Computed values

We ran PBE on Hf₂Si₃C₅ (No. 160) and found that its lattice parameter along the a axis is 3.279 Å, its length of lattice vector c is 40.93 Å, its mass per unit volume is 6.551 g/cc, its mean nearest-neighbor separation is 1.950 Å, its smallest first-neighbour distance of carbon is 1.860 Å and its distance from C to its farthest first-shell neighbor is 2.097 Å. When Hf₂ZrGeO₈ (No. 38) is calculated with mBJ, the electron effective mass m* is 0.84 m₀. When Li₂VBiO₆ (No. 146) is calculated with MACE-MPA-0 (machine-learned potential), the softest optical mode frequency at q = 0 (negative if unstable) is 114.3 cm^-1. We ran WC on nickel (No. 139) (under 8 GPa) and found that its calculated band gap is 0.00 eV. Measurements on Ni (Fm-3m) at ambient pressure find a band gap of 0 eV (a metal, no gap).